## rhombohedral InGaCdO<sub>4</sub> (R3m)
evGW0@r2SCAN results
theoretical band-gap energy: 2.0 eV

## orthorhombic ordered AlP<sub>0.5</sub>As<sub>0.25</sub>Sb<sub>0.25</sub> (Pmm2)
PET-OMAD-S+D3(BJ) (machine-learned potential) results
minimum optical phonon frequency ω<sub>min</sub> at the Γ point (imaginary modes negative): 66.71 cm⁻¹
average lattice thermal conductivity at 300 K: 26.78 W m-1 K-1
lattice thermal conductivity (κ<sub>xx</sub> + κ<sub>yy</sub> + κ<sub>zz</sub>)/3 at 300 K with one isotope per element: 27.11 W m-1 K-1

## tetragonal Ti<sub>4</sub>AlGe (I422)
PET-OMAD-S (machine-learned potential) results
formation enthalpy: -0.4 eV/atom

## tetragonal NaMgSb (P4/nmm)
HSE12 results
theoretical band-gap energy: 1.8 eV

## orthorhombic Hf<sub>2</sub>PtPd (Amm2)
MACE-MPA-0 (machine-learned potential) results
minimum optical phonon frequency ω<sub>min</sub> at the Γ point (imaginary modes negative): 88.61 cm⁻¹

## Ag3Bi (Pmmn)
DFT-PBEsol results
DOS near E<sub>F</sub> (about ±0.2 eV): 0.338 states/eV per atom

## tetragonal LuZnGa<sub>5</sub> (P4/mmm)
DFT-HSE06 results
formation enthalpy: -0.2 eV/atom

## orthorhombic MgY<sub>2</sub>Co<sub>2</sub> (Immm), at a pressure of 1.5 GPa
DFT-r2SCAN results
minimum optical phonon frequency ω<sub>min</sub> at the Γ point (imaginary modes negative): 123.6 cm⁻¹

## tetragonal Zn<sub>3</sub>GaO<sub>4</sub> (I-42m)
DFT-PBEsol results
resistivity ρ at 300 K: 18 μΩ·cm

## cubic MgTiNi<sub>2</sub> (Fm-3m)
PET-OMat-S (machine-learned potential) results
formation enthalpy: -0.3 eV/atom

## tetragonal ordered Ti<sub>0.5</sub>Hf<sub>0.5</sub>Ga<sub>3</sub> (P4/mmm)
DFT-PBEsol results
remark: doubtful
DOS near E<sub>F</sub> (about ±0.2 eV): 0.531 states/eV per atom

## RbLi2YCl6 (R-3), at 2 GPa
DFT-r2SCAN results
relative volume change: -9.463 %

## triclinic La<sub>2</sub>YScO<sub>6</sub> (P1)
DFT-r2SCAN results
highest phonon frequency at q = 0 for the cell used in the calculation: 591.3 cm⁻¹
ΔH<sub>mix</sub> relative to Y<sub>3</sub>ScO<sub>6</sub> (R-3) and La<sub>3</sub>ScO<sub>6</sub> (R-3): 12.39 meV per atom

## monoclinic CuAg<sub>2</sub>Sn (C2/m)
DFT (LDA) results
DOS near E<sub>F</sub> (about ±0.4 eV): 0.306 states/eV per atom

## NbRu5Al4 (P4/mmm)
PET-OMat-S (machine-learned potential) results
volume per atom: 14 Å3/atom

## rock-salt SrO (Fm-3m), -1.6% uniaxial strain along [111]
DFT-HSE06 results
theoretical band-gap energy: 4.8 eV
experiment: unstrained SrO (Fm-3m): band gap = 5.7 eV

## Heusler MnCo2Si (Fm-3m), +4.5% biaxial strain in the (110) plane
MACE-MPA-0 (machine-learned potential) results
remark: without LO-TO splitting
highest optical phonon frequency at Γ: 338 cm⁻¹

## trigonal HfSeTe (P3m1), biaxially strained by +1% in the (0001) plane
SCAN+rVV10 results
E<sub>strain</sub>: 1.331 meV per atom
mean in-plane stress σ<sub>∥</sub> (positive = tensile): 0.932 GPa

## tetragonal VPd<sub>2</sub>Pt (P4/mmm)
DFT-r2SCAN results
volume per atom: 15 Å3/atom

## tetragonal Sr<sub>2</sub>IrZnC (P4/mmm)
MACE-MPA-0 (machine-learned potential) results
C<sub>44</sub>: 13.97 GPa
Poisson's ratio (Voigt–Reuss–Hill average): 0.298
longitudinal wave speed c<sub>L</sub> in a polycrystal: 3.833 km/s
v<sub>t</sub> (polycrystal): 2.055 km/s
Debye temperature Θ<sub>D</sub> from the average sound velocity: 236.4 K

## rhombohedral BS (R3m)
DFT-HSE06 results
remark: doubtful: it includes the strain energy of another functional's geometry
formation enthalpy: -0.5 eV/atom

## orthorhombic TaAu<sub>3</sub> (Pmmn)
DFT-PBEsol results
remark: without LO-TO splitting
highest optical phonon frequency at Γ: 171 cm⁻¹

## rhombohedral Ti<sub>2</sub>ZnGa<sub>3</sub> (R-3m)
DFT-PBEsol results
formation enthalpy: -0.4 eV/atom

## Cd2MgZn3S6 (P1)
DFT-r2SCAN results
mean interatomic distance between magnesium and its 4 nearest neighbouring atoms: 2.434 Å

## orthorhombic MnFe<sub>2</sub> (Cmcm), +2.4% (100) biaxial strain, out-of-plane dimension fixed
DFT-r2SCAN results
minimum optical phonon frequency ω<sub>min</sub> at the Γ point (imaginary modes negative): 154.1 cm⁻¹

## Sr2MgS3 (P-3m1)
PET-MAD-S 1.6 (machine-learned potential) results
G<sub>H</sub>: 34.35 GPa
isotropic Young's modulus in the Voigt–Reuss–Hill (VRH) scheme: 86.21 GPa
C<sub>11</sub>: 96.14 GPa
C<sub>12</sub>: 38.67 GPa
C<sub>13</sub>: 37.97 GPa
C<sub>33</sub>: 106.1 GPa

## RbNaH2 (Amm2)
RS-DDH results
theoretical band-gap energy: 4.6 eV

## 4H-GaSe, -2% uniaxial strain parallel to [1-100]
r2SCAN+D3(BJ) results
lattice parameter along the a axis: 3.704 Å
cell length c: 32.30 Å
calculated density: 5.084 g/cm³
mean nearest-neighbour distance: 2.434 Å
shortest bond length from Se to its first coordination sphere: 2.438 Å
largest Se–ligand distance in the first coordination shell: 2.452 Å
experiment: unstrained GaSe (hexagonal, P63/mmc): density = 5.03 g/cm³; unstrained GaSe (hexagonal, c = 32.0 A polytype, P63mc): a = 3.755, c = 31.99 Å

## LaPd2As2 (I4/mmm)
DFT-PBEsol results
DOS near E<sub>F</sub> (about ±0.2 eV): 0.322 states/eV per atom

## trigonal Mg<sub>6</sub>Se<sub>5</sub>O (P31m)
DFT-HSE06 results
theoretical band-gap energy: 3.0 eV

## monoclinic Cu<sub>2</sub>TiS<sub>3</sub> (C2/m), in the unit cell of Cu<sub>2</sub>HfS<sub>3</sub>
HISS+SOC results
theoretical band-gap energy: 1.7 eV

## tetragonal Ca<sub>2</sub>RuZnO<sub>6</sub> (I4/m)
DFT-HSE06 results
volume per atom: 11 Å3/atom